DFT results

Task: estimate the rev-vdW-DF2//r2SCAN+rVV10 result for the ligand transfer F* + HCl → Cl* + HF, which hands Cl to a top Si atom (originally bonded to 3 O and 1 F) on α-cristobalite SiO2(101) with 4.9 F atoms per nm² (A = 1.63 nm² per surface cell) (remark: r2SCAN+rVV10 missed its lab check on barriers).
Answer: energy barrier from the adsorbed state 1.68 eV, energy of the TS referenced to the separated reactants 1.52 eV, barrier for the reverse step, starting from the adsorbed products 1.20 eV and largest cumulative energy rise from any state to a later one on the reaction and desorption pathway 1.68 eV

Q: What does B2GP-PLYP-D3(BJ)//ωB97X-D3(BJ) give for the gas-phase dissociation GaBr3(NCMe) → GaBr3 + MeCN (NCMe: acetonitrile) (remark: not checked against measurements)?
A: The dissociation energy at 0 K is 0.88 eV.

Task: estimate the PBEsol on r2SCAN geometries result for the coherent (111) twin boundary in SZn (F-43m, cubic) (rotation twin, p = 10×10²⁰ cm⁻³) (remark: not checked against measurements).
Answer: planar fault energy 7.0 mJ/m²

Task: estimate the DLPNO-CCSD(T)/CBS//B3LYP-D4 plus ωB97M-V/SMD solvation result for the acid-hydrolytic rupture of the Si–N linkage of SiF3-NHSiH3 (a molecular model of silicon nitride) by H3O⁺ in aqueous media (explicit solvation by 3 further H2O, 1 mol dm⁻³ etchant, by an associative mechanism) (remark: this method missed its lab check; a structure keeps a stray imaginary mode; probably too high, as the hydronium must stay beside the bond).
Answer: ΔG of the second intermediate vs. separated reactants (adduct, 25 °C) 11.2 kJ/mol

Task: estimate the r2SCAN+rVV10 result for the polar Pca2₁ phase of Hf0.5Zr0.5O2 with 6.25 cat.% Ge ((111) epitaxial film, +1% biaxial strain, alloy modeled by one Hf15Zr15Ge2O64 SQS).
Answer: effective coordination number around Ge 5.6, average bond length of Ge 1.923 Å, effective coordination number around Hf 6.4, average bond length of Hf 2.120 Å, effective coordination number around Zr 6.5 and average bond length of Zr 2.141 Å

Q: What does r2SCAN+rVV10 give for In-substitutional Si in freestanding ML InSe (remark: depends on the cell's size; such values missed their lab check)?
A: The (0/-1) acceptor level above the valence band is 2.34 eV, the (0/-1) acceptor level below the conduction band is -0.27 eV and the defect level ε(0/-1) with respect to the vacuum level is -3.93 eV.

Task: estimate the r2SCAN on r2SCAN+rVV10 geometries result for reacted NF3 (split into FNO (with O from the slab, with no bond to the surface), F (on Ga and Zn) and F (on Ga)) on amorphous InGaZnO4 surface at a coverage of 6.9 OH per nm² (surface concentration Γ = 0.86 nm⁻²) (remark: one small patch, and a learned potential made the glass; the surface is metastable, as it has a lower form; other products may be lower).
Answer: vacuum-level shift upon adsorption (vs. the adsorbate-free surface) 0.27 eV

Task: estimate the HSE result for Pt_Zr in tetragonal O2Zr (μ_i = μ_i(pure element) for every species) (remark: a hybrid suits this metal reservoir poorly; not checked against measurements).
Answer: E_form at the VBM (q = -2) 16.74 eV and E_form at the VBM (q = -4) 25.23 eV

Q: What does RPBE//r2SCAN+rVV10 give for the reaction OH(surface) + 1/2 F2(g) → F(surface) + 1/2 O2(g) + 1/2 H2(g) on hydroxylated (0001) surface of α-Al2O3 (15.3 bridging OH per nm²) after OH-to-F exchange of 15.3 per nm² (A = 1.37 nm² per surface cell) (remark: not checked against measurements)?
A: The mean energy of reaction for building up this coverage from zero is -0.91 eV.

Q: What does B3LYP-D4/C-PCM give for Si(NH2)2F-N(SiH3)2 (silicon nitride cluster model) + H3PO4 in water at the first intermediate of Si-N cleavage (3 further explicit waters, etchant at 1 mol/L, associative path; at this point: adduct)?
A: The r(Si–N_leaving) is 1.740 Å, the length of the new Si-O bond is 1.791 Å and the angle between the newly bound group and the leaving group at the reaction center is 92 °.

Task: estimate the LAK on r2SCAN geometries result for an O atom (bonded to 3 Ga; 2.66 Å from the defect) at interstitial H (charge -1; as H on metal; nearest metals Ga at 1.6 Å, Ga at 2.2 Å, Ga at 3.2 Å, Ga at 3.3 Å and In at 3.4 Å) in amorphous In-Ga-Zn oxide (In:Ga:Zn = 1:4:1) (remark: such values missed their lab check; a learned potential made the glass; usually not the lowest form at this charge; includes a lasting rearrangement of the glass).
Answer: ¹⁷O quadrupole coupling constant (C_Q) -4.26 MHz

Task: estimate the CCSD(T)//ωB97X-D3(BJ) result for gaseous GaMe(tBu) (name: (tert-butyl)(methyl)gallium) (remark: not checked against measurements).
Answer: vertical IP 6.68 eV, IP_ad 5.78 eV, vertical first electron affinity 0.81 eV, EA (adiabatic) 1.19 eV and vertical photodetachment energy of the anion 1.45 eV

Q: What does HSE give for L10 PdZn (P4/mmm) (r2SCAN structure)?
A: The G/A (ballistic) across (001) is 0.918 ×10¹⁵ S/m², the G/A (ballistic) across (100) is 0.612 ×10¹⁵ S/m², the G/A (ballistic) across (110) is 0.521 ×10¹⁵ S/m², the G/A (ballistic) across (101) is 0.693 ×10¹⁵ S/m² and the G/A (ballistic) across (111) is 0.655 ×10¹⁵ S/m².

Task: estimate the LAK on r2SCAN geometries result for an O atom (bonded to 2 In and 1 Ga at 1.83 to 2.21 Å) in amorphous multicomponent oxide with In, Ga and Zn cations in a mole ratio of 2:2:1 (defect-free quenched configuration #2) (remark: such values missed their lab check; a learned potential made the glass).
Answer: ¹⁷O quadrupole coupling constant (C_Q) 5.13 MHz

Task: estimate the r²SCAN result for O interstitial at the Lomer dislocation in Si (Fd-3m, cubic) (Burgers vector 1/2⟨110⟩, line along ⟨110⟩, glide plane (001), core structure: 5/7 ring, one defect per 15.4 Å of line) (remark: the crystal between the cell's cores is strongly sheared).
Answer: nearest-neighbor distance of O in bulk, q = 0 1.61 Å, q_Löwdin(O), bulk, defect charge 0 -0.81 e and ΔV_rel (bulk, q = 0) 12.3 Å³

Task: estimate the HSE result for Pt_Si in beta-N4Si3 (charge -1, spin 1/2, about C1 symmetry, nucleus: Si with 4 N at 1.66 to 1.74 Å, 3.11 Å from the atom with the most spin).
Answer: ∫(ρ↑ − ρ↓) dV over the atom's Voronoi cell 0.004 electrons, atomic s spin population ρ_s (PAW sphere) 0.001 electrons, integrated p spin density inside the atomic PAW sphere 0.001 electrons and integrated d spin density inside the atomic PAW sphere 0.002 electrons

Task: estimate the PBE0-D3(BJ)/SMD//B3LYP-D4 with 12 explicit outer waters result for the ligand exchange reaction [NiCl(H2O)5]⁺ + Cl⁻ → [NiCl2(H2O)4] + H2O in water (remark: the same calculation in ωB97M-V/SMD missed its lab check; the method's mean absolute error on like measurements is 2.2 log units).
Answer: log₁₀ K_bind (25 °C) -0.6

Task: estimate the HSE result for a vacancy of Mo beside an adatom of H in free-standing monolayer 2H-MoS2 (remark: such sites, shapes and spins missed their lab check).
Answer: net spin magnetic moment (q = -2) 1 μ_B, nearest-neighbor H–S distance in charge state -2 1.35 Å, elevation of the hydrogen atom above the sheet's outer plane of atoms with charge -2 1.06 Å and net Bader charge of H in the -2 charge state -0.02 e

Q: What does r2SCAN+rVV10 give for an inhibitor layer of butylamine (bound by BuNH2 → C4H10N* + ½ H2) on bare tungsten(110) (inhibitor coverage 0.7 nm⁻² (molecules), 1.48 nm² cell) (remark: this form may be reached only by further steps)?
A: The van der Waals surface coverage is 0.20, the diameter of the largest pinhole in the layer is 9.1 Å and the mean z_top of the molecules above the surface is 5.2 Å.

Q: What does a mean-field microkinetic model on RPBE//rev-vdW-DF2 (worse than guessing on published processes) give for molybdenum thermal ALD on the Mo(111) surface by alternating MoCl4 and N2H4 pulses (doses: 10 Pa for 2 s then 100 Pa for 10 s, with 5 s purges) (remark: this model missed its lab check; saturation is unsure, as dense layers rebuild the surface; no growth of Mo; that may be false, as this functional puts deposition too far uphill)?
A: The net Mo GPC at 100 °C is 0.00 atoms/nm² and the net Mo GPC at 200 °C is 0.10 atoms/nm².

Q: What does r²SCAN give for an O atom (bonded to 2 In and 2 Zn; 2.86 Å from the defect) at an O vacancy holding two H (charge 0; as two H on metals; the missing O was bonded to 1 In and 3 Zn; nearest metals Zn at 1.8 Å, In at 2.1 Å, Zn at 2.1 Å, Zn at 2.6 Å and Zn at 3.5 Å) in amorphous multicomponent oxide with In, Ga and Zn cations in a mole ratio of 1:1:2 (remark: such values missed their lab check; a learned potential made the glass)?
A: The ¹⁷O quadrupole coupling constant (C_Q) is -3.05 MHz and the EFG asymmetry parameter η is 0.69.

Q: What does r²SCAN give for a vacancy of Hf in HfSiO4 (I41/amd) (charge -4)?
A: The O Bader charge averaged over 4 atoms located 2.2 Å from the center of the defect is -1.44 e, the O Bader charge averaged over 4 atoms located 2.5 Å from the center of the defect is -1.45 e, the Si Bader charge averaged over 2 atoms located 3.0 Å from the center of the defect is 3.19 e, the Hf Bader charge averaged over 4 atoms located 3.5 Å from the center of the defect is 2.71 e and the Si Bader charge averaged over 2 atoms located 3.6 Å from the center of the defect is 3.17 e.

Q: What does RPBE-D3//r2SCAN+rVV10 give for SiH2(NEt2)2 adsorbed on bare MgO(100) (molecularly adsorbed at 0.57 per nm²) (remark: not checked against measurements)?
A: The adsorption energy, negative when adsorption is favourable is -2.04 eV.

Task: estimate the rev-vdW-DF2 result for CH3I adsorbed on Rh(111) (remark: this method missed its lab check).
Answer: surface binding energy of the adsorbate, E_b (negative if bound) -1.20 eV and ΔE_form with CH4, HI and H2 gases as the energy reference -0.54 eV

Q: What does HSE06 on r2SCAN+rVV10 geometries give for the (21-30)-oriented 180° domain wall in Al0.167Ga0.833N with the wurtzite structure (IDB* with kinks 2.5 u.c. apart, migration step = shift of the existing kinks, one random sample, N = 216 sites) (remark: not checked against measurements)?
A: The domain-wall energy is 368 mJ/m².

Task: estimate the r²SCAN result for missing O atom near the interface of amorphous Al2O3 with amorphous SiO2 (d = 2.1 Å from interface 1 into a-Al2O3, local coordination 3 × Al) (remark: one site in one model; a metastable level in HSE06; an unsure charge correction; a lower structure may be missing; the same calculation in HSE06 missed its lab check).
Answer: E_t − E_v (+2/+1), a-Al2O3 3.42 eV

Task: estimate the RPBE result for a single Ir adatom at a B step (with a triangular microfacet), with Ge in every second site of its edge, of Ir(111) (remark: the same calculation in r2SCAN+rVV10 missed its lab check on metal adatoms; the adatom is metastable, as it's lower once it enters or rearranges the surface; the added element's arrangement is assumed).
Answer: E_ads at the step foot (vs. free atom, negative = bound) -5.567 eV

Task: estimate the B3LYP-D4/C-PCM result for the fourth transition state in the aqueous cleavage of the Si-O bond of SiF3-OSiH3 (a cluster model of SiO2) by OH⁻ with N(CH3)4⁺ (3 further explicit waters, etchant at 1 mol/L, its parts already together, associative path; at this point: Si-O breaks).
Answer: r(Si–O_leaving) 2.407 Å and unsigned wavenumber of the imaginary mode 65 cm-1

Task: estimate the ωB97M-V//ωB97X-D3(BJ) result for gaseous WF5(OtBu) (name: (tert-butoxo)pentafluorotungsten) (remark: the ion is at best metastable).
Answer: cation relaxation energy (E_relaxed − E_neutral geometry) -1.28 eV

Task: estimate the r2SCAN-D4//ωB97X-D3(BJ) result for gas-phase Ge2H4 fragmenting into GeH2GeH and atomic hydrogen (parent molecule: digermene) (remark: not checked against measurements).
Answer: dissociation energy at 0 K 2.80 eV

Q: What does binary-encounter-Bethe (BEB) theory on Hartree-Fock orbitals with an ωB97M-V threshold give for gaseous POCl (name: chlorooxophosphorus) (remark: not checked against measurements)?
A: The electron-impact ionisation rate coefficient for Maxwellian electrons at kT = 2 eV is 8.8e-17 m³/s, the electron-impact ionisation rate coefficient for Maxwellian electrons at kT = 3 eV is 9.3e-16 m³/s, the electron-impact ionisation rate coefficient for Maxwellian electrons at kT = 5 eV is 7.4e-15 m³/s and the electron-impact ionisation rate coefficient for Maxwellian electrons at kT = 10 eV is 4.3e-14 m³/s.

Task: estimate the PBE0-D3(BJ)//ωB97X-D3(BJ) result for the appearance of Br⁺ from gaseous CH2BrI under electron impact (co-products: CH2I + 2 e⁻).
Answer: 0 K thermochemical limit for the reaction 14.46 eV